Simulation summary

Al substituting for Sc at the asymmetric 35.4° grain boundary (1 -4 1)/(-11 -4 5) (Σ27) in L12 Al3Sc, lowest arrangement found, 0.94 antisite atoms per nm²
functional: r2SCAN meta-GGA
remark: not checked against measurements
total segregation energy divided by the number of antisite atoms (from substitutional sites in bulk Al₃Sc, negative if bound): -1.76 eV